MoIr7 (space group P-6m2, hexagonal), lattice fixed to that of MoCo7 | DFT (PBEsol) | elastic constant C44 333.2 GPa | Poisson's ratio (Hill average) 0.338 | longitudinal speed of sound in a polycrystal 8.019 km/s | transverse speed of sound in a polycrystal 3.970 km/s | elastic Debye temperature 601.2 K
CaRhO6Br (space group P312, trigonal), lattice fixed to that of SrRhO6Br | MACE-MPA-0+D3(BJ) (machine-learned potential) | elastic constant C44 15.48 GPa | Poisson's ratio (Hill average) 0.255 | longitudinal speed of sound in a polycrystal 4.317 km/s | transverse speed of sound in a polycrystal 2.477 km/s | elastic Debye temperature 338.4 K
In2Ga3P4As (space group R3m, rhombohedral) | PET-OMAD-S (machine-learned potential) | elastic constant C44 30.21 GPa | Poisson's ratio (Hill average) 0.283 | Vickers hardness (empirical estimate) 5.240 GPa | longitudinal speed of sound in a polycrystal 4.963 km/s | transverse speed of sound in a polycrystal 2.728 km/s | elastic Debye temperature 319.7 K
Ti2Fe2Rh2InAl (space group P-4m2, tetragonal) | HSE06 hybrid DFT | elastic constant C44 146.4 GPa | Poisson's ratio (Hill average) 0.232 | longitudinal speed of sound in a polycrystal 6.734 km/s | transverse speed of sound in a polycrystal 3.977 km/s | elastic Debye temperature 548.2 K
SrRu2S6 (space group P-31m, trigonal) | SOGGA11 | elastic constant C44 59.88 GPa | Poisson's ratio (Hill average) 0.279 | longitudinal speed of sound in a polycrystal 5.709 km/s | transverse speed of sound in a polycrystal 3.163 km/s | elastic Debye temperature 396.1 K
Pd6PbSb (space group P4/mmm, tetragonal) | PET-OMAD-S (machine-learned potential) | elastic constant C44 57.42 GPa | Poisson's ratio (Hill average) 0.342 | longitudinal speed of sound in a polycrystal 4.192 km/s | transverse speed of sound in a polycrystal 2.053 km/s | elastic Debye temperature 271.6 K
V3Re2Al (space group P4/mmm, tetragonal) | PET-OMat-S (machine-learned potential) | elastic constant C44 108.6 GPa | Poisson's ratio (Hill average) 0.297 | longitudinal speed of sound in a polycrystal 5.640 km/s | transverse speed of sound in a polycrystal 3.032 km/s | elastic Debye temperature 417.2 K
La4GaSnGe4 (space group P4/m, tetragonal) | PET-OMat-S (machine-learned potential) | elastic constant C44 42.04 GPa | Poisson's ratio (Hill average) 0.308 | longitudinal speed of sound in a polycrystal 3.702 km/s | transverse speed of sound in a polycrystal 1.950 km/s | elastic Debye temperature 218.9 K
SnPb2Se3 (space group P-3m1, trigonal) | MACE-MPA-0 (machine-learned potential) | elastic constant C44 32.26 GPa | Poisson's ratio (Hill average) 0.296 | longitudinal speed of sound in a polycrystal 3.161 km/s | transverse speed of sound in a polycrystal 1.702 km/s | elastic Debye temperature 183.3 K
Cd3HgSSe3 (space group P3m1) | PET-MAD-S 1.6 (machine-learned potential) | elastic constant C44 13.57 GPa | Poisson's ratio (Hill average) 0.354 | longitudinal speed of sound in a polycrystal 3.459 km/s | transverse speed of sound in a polycrystal 1.645 km/s | elastic Debye temperature 181.1 K
LaTlSeTe (space group P-6m2, hexagonal), lattice fixed to that of YTlSeTe | PET-OMat-S (machine-learned potential) | elastic constant C44 24.72 GPa | Poisson's ratio (Hill average) 0.318 | longitudinal speed of sound in a polycrystal 3.207 km/s | transverse speed of sound in a polycrystal 1.658 km/s | elastic Debye temperature 173.5 K
CoCu2 (space group P-3m1) | EAM (force field) | elastic constant C44 46.06 GPa | Poisson's ratio (Hill average) 0.316 | longitudinal speed of sound in a polycrystal 4.835 km/s | transverse speed of sound in a polycrystal 2.506 km/s | elastic Debye temperature 368.9 K
Fe5BGe2 (space group I4/mcm, tetragonal), lattice fixed to that of Fe5BSi2 | PET-OMat-S (machine-learned potential) | elastic constant C44 61.63 GPa | Poisson's ratio (Hill average) 0.326 | longitudinal speed of sound in a polycrystal 6.402 km/s | transverse speed of sound in a polycrystal 3.252 km/s | elastic Debye temperature 498.4 K
CoNiRu (space group P3m1, trigonal) | SevenNet-0 (machine-learned potential) | elastic constant C44 36.76 GPa | Poisson's ratio (Hill average) 0.394 | longitudinal speed of sound in a polycrystal 5.108 km/s | transverse speed of sound in a polycrystal 2.134 km/s | elastic Debye temperature 312.4 K
In4SiC4 (space group P6_3mc, hexagonal) | SevenNet-l3i5 (machine-learned potential) | elastic constant C44 48.74 GPa | Poisson's ratio (Hill average) 0.303 | longitudinal speed of sound in a polycrystal 5.484 km/s | transverse speed of sound in a polycrystal 2.918 km/s | elastic Debye temperature 388.3 K
KYS2 (space group R-3m, rhombohedral) | CHGNet 0.3.0 (machine-learned potential) | elastic constant C44 15.42 GPa | Poisson's ratio (Hill average) 0.339 | longitudinal speed of sound in a polycrystal 4.411 km/s | transverse speed of sound in a polycrystal 2.177 km/s | elastic Debye temperature 244.4 K
PdPtFe6 (space group P-6m2, hexagonal) | MACE-MPA-0 (machine-learned potential) | elastic constant C44 30.69 GPa | Poisson's ratio (Hill average) 0.390 | longitudinal speed of sound in a polycrystal 4.309 km/s | transverse speed of sound in a polycrystal 1.831 km/s | elastic Debye temperature 261.4 K
K5CuO2Te (space group P4/mmm, tetragonal) | SevenNet-0 (machine-learned potential) | elastic constant C44 4.95 GPa | Poisson's ratio (Hill average) 0.313 | longitudinal speed of sound in a polycrystal 3.474 km/s | transverse speed of sound in a polycrystal 1.812 km/s | elastic Debye temperature 194.8 K
Ga8PAs4Sb3 (space group R3m, rhombohedral) | PET-MAD-S 1.6 (machine-learned potential) | elastic constant C44 32.99 GPa | Poisson's ratio (Hill average) 0.242 | Vickers hardness (empirical estimate) 5.527 GPa | longitudinal speed of sound in a polycrystal 4.519 km/s | transverse speed of sound in a polycrystal 2.637 km/s | elastic Debye temperature 298.9 K
Zr6Zn7 (space group R-3m, rhombohedral) | MACE-MPA-0 (machine-learned potential) | elastic constant C44 44.21 GPa | Poisson's ratio (Hill average) 0.303 | longitudinal speed of sound in a polycrystal 4.529 km/s | transverse speed of sound in a polycrystal 2.407 km/s | elastic Debye temperature 306.0 K
V2CrMo (space group P4/mmm, tetragonal), lattice fixed to that of V2CrMn | PET-OMat-S (machine-learned potential) | elastic constant C44 52.37 GPa | Poisson's ratio (Hill average) 0.394 | longitudinal speed of sound in a polycrystal 7.234 km/s | transverse speed of sound in a polycrystal 3.021 km/s | elastic Debye temperature 443.1 K
NaRuO3 (space group R-3c, rhombohedral) | SevenNet-l3i5 (machine-learned potential) (remark: not the ground state) | elastic constant C44 25.26 GPa | highest zone-centre vibration of the computed cell 636.6 cm⁻¹ | Poisson's ratio (Hill average) 0.376 | longitudinal speed of sound in a polycrystal 6.222 km/s | transverse speed of sound in a polycrystal 2.773 km/s | elastic Debye temperature 416.8 K
Ca2LaAg2Ga7 (space group R-3m, rhombohedral) | SevenNet-0 (machine-learned potential) | elastic constant C44 15.71 GPa | Poisson's ratio (Hill average) 0.384 | longitudinal speed of sound in a polycrystal 3.556 km/s | transverse speed of sound in a polycrystal 1.543 km/s | elastic Debye temperature 189.5 K
TiRuNi2Ge2 (space group P4mm, tetragonal) | PET-OMat-S (machine-learned potential) | elastic constant C44 42.64 GPa | Poisson's ratio (Hill average) 0.400